crystal & symmetry & system & method & remark & result & lab value \\
\hline
HfTi2GeC4 & P3m1 & - & SevenNet-0 (machine-learned potential) & doubtful: it relaxed to a cell whose proportions differ from the given one's by over 8% & GH 30.80 GPa; Hill-averaged Young's modulus 85.23 GPa; stiffness matrix element C11 240.1 GPa; stiffness matrix element C12 179.3 GPa; stiffness matrix element C13 126.8 GPa; stiffness matrix element C33 98.37 GPa & - \\
Li2InBS4 & I-4 & - & r2SCAN & - & average volume per atom 18.8 Å3/atom & - \\
ScNbS4 & P2/c & - & PET-MAD-S 1.6 (machine-learned potential) & - & lowest zone-center optical phonon frequency (negative if imaginary) 87.98 cm-1 & - \\
Ge & P43212 & (001) plane strained biaxially by -1.5% & PBEsol & doubtful & orientationally averaged electronic relative permittivity εr,∞ 35.83; n_avg (long-wavelength limit, mean over directions) 5.986 & unstrained Ge (Fd-3m): electronic permittivity 15.8 (table mostly at 300 K), refractive index 3.99 (298 K) \\
LiCa2NSe & P4/mmm & - & PBEsol & - & theoretical band gap 0.76 eV & - \\
BaSn2Te3 & P-3m1 & - & AM05 & - & enthalpy of formation -0.78 eV/atom & - \\
RbNaZn2Sb2 & P-3m1 & - & HSE06 & - & theoretical band gap 1.27 eV & - \\
SrZn2PbTeSe3 & Pm & - & PBEsol & - & GH 18.07 GPa; Hill-averaged Young's modulus 47.60 GPa; Voigt-Reuss-Hill Poisson ratio ν_VRH 0.317; isotropic aggregate VP 3.390 km/s; S-wave velocity of the polycrystalline material 1.755 km/s & - \\
Sc3In3Ga2N8 & P2/m & (010) plane strained biaxially by +2.4% & PBEsol & - & theoretical band gap 1.00 eV & - \\
B-type Sc2O3 & C2/m & -1.5% uniaxial strain along [001] & r2SCAN & - & maximum first-shell O–neighbour separation r_max 2.510 Å; mean ε_trans 0.446 % & - \\
Na2Cu2SSe & Amm2 & - & LDA+U & - & theoretical band gap 1.07 eV & - \\
Bi3AlSe6 & R3m & - & PET-OMAD-S+D3(BJ) (machine-learned potential) & - & bulk modulus K 49 GPa & - \\
Mg3Zn4O7 & R3m & (0001) plane strained biaxially by +3% & rigid-ion Morse (force field) & - & E(ε) − E(0) 15.08 meV per atom; mean in-plane normal stress in the tension-positive convention 6.622 GPa & - \\
InAl3P3Sb & Pmm2 & (001) plane strained biaxially by +1.5% & LDA & - & average volume per atom 23.4 Å3/atom & - \\
TaVMoRu & P4mm & +1.5% biaxial strain in the (100) plane & PBEsol & - & N(E) within ~0.2 eV of EF 0.490 states/eV per atom; Fermi velocity averaged over the Fermi surface 3.567 10⁵ m/s; E(ε) − E(0) 10.18 meV per atom; mean in-plane normal stress in the tension-positive convention 7.197 GPa & - \\
Cs2TaNbO6 & R3m & - & DD-r2SCANH & - & theoretical band gap 4.88 eV & - \\